First-principles data

At the GGA-PBEsol level, the (11-20) surface of TlNiGaF6 in P312 (5.2 Å film) shows a maximum spin magnetic moment on a single atom of 1.615 μB.
At the r²SCAN level, a neutral zinc-site vacancy (site 1 of 2) in ordered Ba₀.₅Sr₀.₅Zn in R3m (28-atom host supercell, chemical potentials taken from the elemental phases) shows a formation enthalpy of 0.9 eV.
At the r²SCAN level, NiPbF6 in R-3 shows a maximum spin magnetic moment on a single atom of 1.745 μB.
At the vdW-DF-cx level, neutral zirconium on the yttrium site in Y₄ZrN₅ in I4/m (30-atom host supercell, chemical potentials taken from the elemental phases) (remark: doubtful: it includes the strain energy of another functional's geometry) shows a formation enthalpy of 0.2 eV.
At the HSE level, the (11-20) surface of GaAl3PSb3 in R3m (6.4 Å film) (remark: doubtful: it includes the strain energy of another functional's geometry) shows a surface energy per unit area of 0.6 J m⁻².
Experiment gives bulk URh2Ge2 (phase not stated) a band gap of 0 eV (a metal, no gap). According to HSE03, a (100) slab of URh₂Ge₂ in P4/nmm (t_film = 6.2 Å) (remark: not the ground state) has a theoretical energy band gap of 0.0 eV.
According to GGA-PBEsol, a gadolinium-on-cadmium substitution in rock-salt cadmium(II) sulfide (1 in every 16 substituted) (remark: doubtful) has a total spin moment per cell of 6.806 μB and a maximum spin magnetic moment on a single atom of 6.884 μB.
At the GGA-PBEsol level, a lead-on-aluminum substitution (next to 8 Al and 6 Mo) in Mo₄Al₃ in I4/mmm (1 in every 15 substituted) shows an electronic density of states near the Fermi level (within about 0.4 eV) of 0.525 states/eV per atom.
At the MS-PBEl level, a phosphorus-on-nitrogen substitution (site 5 of 7) in Hf₃Zr₃TiN₇ in I4mm (P doping level: 14.3%) shows an electronic density of states near the Fermi level (within about 0.4 eV) of 0.344 states/eV per atom.
According to PBEsol+U, a (001) slab of UCrO₄ in P2₁/c (t_film = 10.7 Å) has a CBM depth below vacuum of 3.2 eV.
At the GGA-PBEsol level, Ce₄S₅O₃ in P4̄3m shows an atomic volume of 19 Å^3/atom.
At the r²SCAN level, Pt₂AgB in P2₁/m shows an E_f of -0.2 eV atom⁻¹.
At the r2SCAN+rVV10 level, neutral fluorine at an interstitial site in La₂H₂Cl₃I in P3m1 (simulation box of 32 atoms) (remark: doubtful) shows a total spin moment per cell of 1 μB and a maximum spin magnetic moment on a single atom of 0.271 μB.
According to HSE, neutral oxygen at an interstitial site in K₂CdN₁₂ in C2/m (45-atom host supercell, chemical potentials taken from the elemental phases) (remark: doubtful: it includes the strain energy of another functional's geometry) has a formation enthalpy of -0.2 eV.
At the SG4 level, a (11-20) film of La3ZnN (about 11 Å thick (on the ordered crystal's own axes)) shows an electronic density of states near the Fermi level (within about 0.2 eV) of 0.925 states/eV per atom.
At the MS1 level, a calcium-on-barium substitution (site 2 of 2) in Ba₃ZrFe₂O₉ in P3̄m1 (1 in every 9 substituted) shows a total spin moment per cell of 24 μB.
At the PET-OMAD-S (machine-learned potential) level, Sb₄In₂Se₃S₅Cl₂ in P1 shows an isotropic shear modulus μ (Hill approximation) of 25.61 GPa, an isotropic Young's modulus in the Voigt–Reuss–Hill (VRH) scheme of 64.49 GPa, a frequency of the highest optical mode at Γ in the computed cell of 278.1 cm⁻¹, an E_mix (ref. Sb₂InSe₄Cl and Sb₂InS₄Cl, both C2/m) of 7.670 meV per atom, a polycrystalline Poisson's ratio ν (Hill average) of 0.259 and a longitudinal sound velocity v_l (polycrystalline) of 3.829 km/s.
At the LDA level, a (100) slab of YNbSi in P4/nmm (t_film = 13.9 Å) (remark: doubtful: it includes the strain energy of another functional's geometry) shows a surface energy per unit area of 2.1 J m⁻².
According to vdW-DF-cx, a silicon-on-oxygen substitution in barium tungstate in C2/c (1 in every 16 substituted) (remark: doubtful: it includes the strain energy of another functional's geometry) has an energy of substitution of 7.2 eV.
According to GGA-PBEsol, a (101) slab of TiBi₂ in I4/mcm (t_film = 8.9 Å) has an electronic density of states near the Fermi level (within about 0.2 eV) of 0.784 states/eV per atom.
According to r²SCAN, In₄Ga₄P₃As₅ in P3m1 has a unit cell dimension a of 4.092 angstrom and a cell length c of 27.12 angstrom.
At the r²SCAN level, a nickel-on-aluminum substitution (4-fold site) in La₂PdAl₂ in C2/m (1 in every 12 substituted) shows an energy of substitution of 0.8 eV.
At the HSE level, CdGePAs in Cc shows a closest atom–atom distance of 2.343 angstrom.
According to r²SCAN, an antimony-on-germanium substitution in Au₃Cu₂Ge in P4/mmm (1 in every 4 substituted) (remark: doubtful) has an electronic density of states near the Fermi level (within about 0.4 eV) of 0.327 states/eV per atom.